Calculated properties

harmonic transition-state theory on rev-vdW-DF2 run on transfer of one H atom from adsorbed Cp to the Rh(211) surface to leave adsorbed cyclo[CCHCHCHCH] (remark: this method missed its lab check on barriers) finished: log10(kf/s⁻¹) at 200 °C = 6.8, log10(kf/s⁻¹) at 300 °C = 8.0, log10(kf/s⁻¹) at 400 °C = 8.8, log10 of the backward rate constant in site⁻¹ s⁻¹ at 300 °C and unit coverages = 7.4
DFT-r2SCAN run on amorphous In2O3, In atom (bonded to 5 O; 3.24 Å from the defect) at interstitial H (charge +1; as a hydroxyl; nearest metals In at 2.7 Å, In at 2.8 Å, In at 3.1 Å, In at 3.2 Å and In at 3.2 Å) (remark: not checked against measurements; a learned potential made the glass; includes a lasting rearrangement of the glass; without the cell's charged background, about 0.2 eV higher per unit of positive charge; with the core hole its sign may differ) finished: ΔEB(In 1s, initial state) with respect to the pristine-film In average = 0.21 eV, initial-state In 1s core-level shift (CLS) from the same atom's binding energy in the pristine structure = 0.10 eV
LAK on r²SCAN geometries run on amorphous In-Ga-Zn-O (In:Ga:Zn = 2:1:2), O atom (bonded to 3 In; 3.08 Å from the defect) at interstitial H (charge +1; as a hydroxyl; nearest metals In at 2.5 Å, In at 2.7 Å, In at 2.8 Å, Zn at 2.8 Å and In at 2.9 Å) (remark: such values missed their lab check; a learned potential made the glass; includes a lasting rearrangement of the glass; the sign means little, as η is near 1) finished: ¹⁷O quadrupole coupling constant (C_Q) = 3.65 MHz
DFT-r2SCAN run on Ge (Fd-3m), intrinsic stacking fault on (111), in a short supercell (remark: this method missed its lab check on alloys) finished: planar fault energy = 78.0 mJ/m²
DFT-r2SCAN run on B2 CuZn (remark: not checked against measurements) finished: Cu s-orbital share of the PDOS at EF = 18 %, percentage Cu p character of the projected density of states at the Fermi level = 23 %, Cu-d fraction of the projected DOS at the Fermi energy = 18 %, Zn s-orbital share of the PDOS at EF = 15 %, percentage Zn p character of the projected density of states at the Fermi level = 25 %, Zn-d fraction of the projected DOS at the Fermi energy = 1 %
r²SCAN-D4//ωB97X-D3(BJ) run on the gas-phase dissociative electron attachment e⁻ + SiMe → Si⁻ + CH3 (remark: not checked against measurements) finished: 0 K thermochemical threshold energy = 1.30 eV
HSE06 (partly with r²SCAN force constants) + Boltzmann transport (3- and 4-phonon scattering) run on zinc-blende AlAs (F-43m) (remark: only informally compared with measurements) finished: isotopically pure lattice thermal conductivity at 300 K = 100 W/m-K
scalar-relativistic MP2 run on neutral Rb atom interacting with a neutral In atom in vacuum, head-on approach along the lowest potential curve found, at the stated c.m. energy (remark: not checked against measurements) finished: minimum internuclear distance at a collision energy of 1 eV = 2.513 Å, minimum internuclear distance at a collision energy of 3 eV = 2.221 Å, minimum internuclear distance at a collision energy of 10 eV = 1.853 Å, minimum internuclear distance at a collision energy of 30 eV = 1.524 Å, minimum internuclear distance at a collision energy of 100 eV = 1.191 Å, minimum internuclear distance at a collision energy of 300 eV = 0.929 Å
a collision-limit estimate on PBE0-D3(BJ) run on the gas-phase reaction SiBr(OMe)3 → Si(OMe)3 + Br (remark: not checked against measurements) finished: log10 of an upper bound on the high-pressure rate constant in s⁻¹ at 200 °C = -29.0, log10 of an upper bound on the high-pressure rate constant in s⁻¹ at 300 °C = -20.9, log10 of an upper bound on the high-pressure rate constant in s⁻¹ at 400 °C = -15.3
LAK on r²SCAN geometries run on amorphous Ga2O3, metal atom (of those within 4 Å) whose 1s level changes most at interstitial H (charge +1) (remark: such values missed their lab check; a learned potential made the glass; some sites include a lasting rearrangement of the glass) finished: mean absolute ⁷¹Ga quadrupolar coupling constant C_Q over 16 sites where that atom is Ga = 16.8 MHz, smallest magnitude of the ⁷¹Ga quadrupole coupling constant C_Q over 16 sites where the metal is Ga = 7.9 MHz, upper end of the range of unsigned ⁷¹Ga quadrupole couplings C_Q at 16 such gallium sites = 24.3 MHz, site-to-site variation (1σ) in the magnitude of the ⁷¹Ga nuclear quadrupole coupling constant C_Q among 16 gallium sites = 5.7 MHz, size of the quadrupole coupling C_Q of ⁷¹Ga (mean over the 5 sites where it's bonded to 4 O) = 20.0 MHz, size of the quadrupole coupling C_Q of ⁷¹Ga (mean over the 10 sites where it's bonded to 5 O) = 15.8 MHz
LAK on r²SCAN geometries run on amorphous In-Ga-Zn-O (In:Ga:Zn = 1:1:2), O atom (bonded to 1 In and 3 Zn; 2.91 Å from the defect) at an O vacancy holding one H (charge +1; as H on metal; the missing O was bonded to 2 In and 2 Zn; nearest metals In at 1.9 Å, Zn at 2.5 Å, In at 2.6 Å, Zn at 3.0 Å and Zn at 3.4 Å) (remark: such values missed their lab check; a learned potential made the glass) finished: ¹⁷O quadrupole coupling constant (C_Q) = -3.81 MHz
r²SCAN+rVV10 run on a-Si3N4 slab carrying 4.3 F and 4.3 NH per nm² of surface, etch step (*N)2SiF2 + HCl(g) → (*N)SiClF2 + *NH (HCl breaking the Si-N back bond; once the site has reacted with 1 HF), at the Si atom initially bonded to two F (1.58, 1.58 Å) and two N (1.72, 1.74 Å), 1.72 Å bond cleaved, 1.16 nm² surface cell (remark: this method missed its lab check on barriers; its edge-sharing tetrahedra may be unusually reactive; one patch of a glass that a learned potential made; one site of one small amorphous model; the surface is metastable, as it has a lower form) finished: E_act (adsorbed reactants → TS) = 1.05 eV, transition state energy ETS referenced to the free reactants = 0.72 eV, ΔE‡_rev = 1.03 eV
DFT-r2SCAN run on near-interface Si dangling bond with two Si and one Ge back-bonds at SiO2 on Si-strained Si0.5Ge0.5(001), 0.8 Å into the Si0.5Ge0.5 from interface 2, total charge 0, reaction: Si• + H2 → Si-H + H (remark: one path at one site in one model; the released atom ends up bonded, not free; the same calculation in HSE06 missed its lab check) finished: energy of the reaction-path starting point relative to the neutral dangling bond and H2 at infinite separation = 0.26 eV, energy of the transition state with respect to the neutral dangling bond plus free H2 = 1.30 eV, reaction energy referenced to isolated reactants, with the products fully separated = 1.27 eV
PBE0-D3(BJ) run on gaseous BMe2(OCH2CF3) finished: d_min(B-C), central atom to ligand = 1.564 Å, largest B-C separation between central B and a ligand C = 1.574 Å, distance from the central B to the ligand O atom = 1.371 Å, IAO partial charge of the central B atom = 0.49 e, QTAIM atomic charge q(B) at the central atom = 2.12 e
ωB97X-D3(BJ) run on gaseous ZnCl(OH)⁻, doublet, anion of: chloro(hydroxo)zinc finished: harmonic vibrational frequency of mode 1 of 6 (ascending order) = 116 cm-1, harmonic vibrational frequency of mode 2 of 6 (ascending order) = 264 cm-1, harmonic vibrational frequency of mode 3 of 6 (ascending order) = 303 cm-1, harmonic vibrational frequency of mode 4 of 6 (ascending order) = 516 cm-1, harmonic vibrational frequency of mode 5 of 6 (ascending order) = 739 cm-1, harmonic vibrational frequency of mode 6 of 6 (ascending order) = 3858 cm-1
HSE06 on r²SCAN geometries run on amorphous InGaZnO4, O atom (bonded to 2 In and 2 Ga; 3.96 Å from the defect) at interstitial H (charge +1; as a hydroxyl; nearest metals Ga at 2.4 Å, In at 2.5 Å, In at 2.7 Å, In at 2.9 Å and In at 3.0 Å) (remark: such values missed their lab check; a learned potential made the glass) finished: ¹⁷O quadrupole coupling constant (C_Q) = 2.08 MHz
DFT-r2SCAN run on 4H-SiC, C_Si–Cl_C pair, 4H polytype, charge +1, on the C site with 4 Si at 1.88 to 1.90 Å and the Si site with 4 C at 1.88 to 1.89 Å, atom: C with 3 C at 1.61 to 1.62 Å, part of the defect finished: ground-state Bader charge of C = -0.31 e
r²SCAN+rVV10//rev-vdW-DF2 run on the reaction Si2H6* + Cl* → SiH3SiH2* + HCl* on Mo(110) precovered with 5.3 Cl per nm², 1.12 nm² cell (remark: not checked against measurements; an adsorbate has partly split; it may split as it lands; the layer rearranges into a higher form than its reference, and a lower one may exist; an adsorbed state may be short-lived) finished: ΔE_rxn (species adsorbed separately) = 2.14 eV
PBE0-D3(BJ)//ωB97X-D3(BJ) run on Br atom elimination from RhBr4 upon gas-phase electron capture to leave the RhBr3⁻ anion (remark: not checked against measurements; a ground state's spin is unsure) finished: 0 K thermochemical threshold energy = -2.29 eV
HSE06 ΔSCF on r²SCAN geometries run on baddeleyite-type HfO2, point defect Au_Hf, charge -1, atom: O with 3 Hf at 2.04 to 2.16 Å, 3.0 Å from the defect (remark: such values missed their lab check) finished: O 1s BE shift referenced to the same crystallographic site in the pristine host = -1.06 eV, O 1s core-level binding energy shift relative to the average over O sites in the perfect crystal = -0.80 eV
r²SCAN+rVV10 run on bare (110) face of tungsten, inhibitor layer of 1-hexene (bound by BuCHCH2 → C6H11* + ½ H2), surface cell area 1.48 nm², 0.7 molecules nm⁻² finished: A_vdW/A_surface, with A_vdW the area covered by the molecules' van der Waals spheres = 0.24, largest pinhole diameter = 8.2 Å, mean z_top of the molecules above the surface = 5.3 Å
HSE06-D3(BJ)//r²SCAN+rVV10 run on H:Si0.75Ge0.25(001)-2×1, reaction H* + H* → H2(g) (recombinative desorption) at the two atoms of one dimer (Si-H and Si-H), 2.41 nm² surface cell (remark: r2SCAN+rVV10 missed its lab check on barriers; one random arrangement of the alloy) finished: activation energy barrier (Ea) = 2.64 eV, Eb,rev referenced to the adsorbed products = 0.56 eV
r²SCAN-D4//ωB97X-D3(BJ) run on unimolecular gas-phase decomposition of PtCl2(CO)2 to PtCl2(CO) + CO (remark: not checked against measurements) finished: BDE at 0 K = 1.99 eV
ωB97M-V//ωB97X-D3(BJ) run on the gas-phase ion-pair formation e⁻ + Ta(NH2) → Ta⁺ + NH2⁻ + e⁻ (remark: not checked against measurements; an atom's spin-orbit lowering may be too small) finished: 0 K thermochemical threshold energy = 10.90 eV